Calculated properties

Calculations on Sr₂La₄Sb₃O₂ (I4/mmm) with r2SCAN+rVV10 yield a permittivity at 633 nm (ε1) of 5.4 and a permittivity at 633 nm (ε2) of 3.8.
With DFT (r2SCAN), we obtain for Y₂RhAu (Amm2) a permittivity at 633 nm (ε1) of -1.6 and a permittivity at 633 nm (ε2) of 17.
Calculations on Au₃Ge (Pmm2) with DFT (r2SCAN) yield a permittivity at 633 nm (ε1) of -16 and a permittivity at 633 nm (ε2) of 20.
Calculations on Pd₇InBi₂As₂ (C2/m) with DFT (r2SCAN) yield a permittivity at 633 nm (ε1) of -14 and a permittivity at 633 nm (ε2) of 22.
With DFT (r2SCAN), we obtain for La₂YHfN₄ (P2/m) a permittivity at 633 nm (ε1) of 5.2 and a permittivity at 633 nm (ε2) of 1.9.
With DFT (r2SCAN), we obtain for Ca₄AgSn₃ (P4/mmm) a permittivity at 633 nm (ε1) of -6.2 and a permittivity at 633 nm (ε2) of 15.
Calculations on Ru2VGe (P4/mmm) with DFT (r2SCAN) yield a permittivity at 633 nm (ε1) of 22 and a permittivity at 633 nm (ε2) of 31.
Calculations on Y₈Pt₃Se₄S (R-3m) with DFT (r2SCAN) yield a permittivity at 633 nm (ε1) of 2.2 and a permittivity at 633 nm (ε2) of 4.4.
With DFT (r2SCAN), we obtain for Hf₂NbGe (P4/mmm) a permittivity at 633 nm (ε1) of 3.9 and a permittivity at 633 nm (ε2) of 21.
Calculations on BaMgAlGe₂ (I-4m2) with DFT (r2SCAN) yield a permittivity at 633 nm (ε1) of 12 and a permittivity at 633 nm (ε2) of 16.
With DFT (r2SCAN), we obtain for Sr₂Mg₁₇ (R-3m) a permittivity at 633 nm (ε1) of -24 and a permittivity at 633 nm (ε2) of 16.
With DFT (r2SCAN), we obtain for Y2CuGe (Amm2) a permittivity at 633 nm (ε1) of 1.5 and a permittivity at 633 nm (ε2) of 17.
With DFT (r2SCAN), we obtain for Pd₁₂In₃Ge (P4/mmm) a permittivity at 633 nm (ε1) of -11 and a permittivity at 633 nm (ε2) of 32.
With r2SCAN+rVV10, we obtain for InAsTe₃ (P2₁/m) a permittivity at 633 nm (ε1) of 15 and a permittivity at 633 nm (ε2) of 28.
Calculations on ordered Hf₀.₅Ti₀.₅Pt (Amm2) with DFT (r2SCAN) yield a permittivity at 633 nm (ε1) of -1.4 and a permittivity at 633 nm (ε2) of 22.
With DFT (r2SCAN), we obtain for PtGeTe (Pmn2₁) a permittivity at 633 nm (ε1) of 15 and a permittivity at 633 nm (ε2) of 27.
Calculations on ZrTa₂Si (Cmcm) with DFT (r2SCAN) yield a permittivity at 633 nm (ε1) of 2.3 and a permittivity at 633 nm (ε2) of 23.
Calculations on PdGaSb (F-43m) with DFT (r2SCAN) yield a permittivity at 633 nm (ε1) of 5.7 and a permittivity at 633 nm (ε2) of 24.
Calculations on VCo₂Rh (P4/mmm) with DFT (r2SCAN) yield a permittivity at 633 nm (ε1) of 1.6 and a permittivity at 633 nm (ε2) of 50.
With DFT (r2SCAN), we obtain for NdMgSi₂ (I4₁/amd) a permittivity at 633 nm (ε1) of 3.8 and a permittivity at 633 nm (ε2) of 22.
Calculations on CaGaGe (Imm2) with DFT (r2SCAN) yield a permittivity at 633 nm (ε1) of 6.2 and a permittivity at 633 nm (ε2) of 14.
Calculations on VRh2Pt (P4/mmm) with DFT (r2SCAN) yield a permittivity at 633 nm (ε1) of -12 and a permittivity at 633 nm (ε2) of 48.
With DFT (r2SCAN), we obtain for PaCoAu (Cmcm) a permittivity at 633 nm (ε1) of 7.5 and a permittivity at 633 nm (ε2) of 23.
Calculations on Hf₄GaGe₇ (I-4m2) with DFT (r2SCAN) yield a permittivity at 633 nm (ε1) of 7.2 and a permittivity at 633 nm (ε2) of 29.
Calculations on Mg₂Ni₂RhZn₅ (P4/mbm) with DFT (r2SCAN) yield a permittivity at 633 nm (ε1) of -0.95 and a permittivity at 633 nm (ε2) of 17.
Calculations on DyAgSi (P-62m) with DFT (r2SCAN) yield a permittivity at 633 nm (ε1) of 8.4 and a permittivity at 633 nm (ε2) of 17.
Calculations on La2Ni3Ir (R-3m) with DFT (r2SCAN) yield a permittivity at 633 nm (ε1) of -1.4 and a permittivity at 633 nm (ε2) of 19.
Calculations on Mg₃Pt₂Sn (Pmc2₁) with DFT (r2SCAN) yield a permittivity at 633 nm (ε1) of -17 and a permittivity at 633 nm (ε2) of 16.
Calculations on ThBiSb (P4/nmm) with r2SCAN+rVV10 yield a permittivity at 633 nm (ε1) of 12 and a permittivity at 633 nm (ε2) of 14.
With DFT (r2SCAN), we obtain for YScAl3Si2 (Cm) a permittivity at 633 nm (ε1) of 3.9 and a permittivity at 633 nm (ε2) of 28.
Calculations on Hf2NiZn (P4/mmm) with DFT (r2SCAN) yield a permittivity at 633 nm (ε1) of 2.7 and a permittivity at 633 nm (ε2) of 17.
Calculations on Sc₃Sb₂S (P-3m1) with DFT (r2SCAN) yield a permittivity at 633 nm (ε1) of 4.4 and a permittivity at 633 nm (ε2) of 14.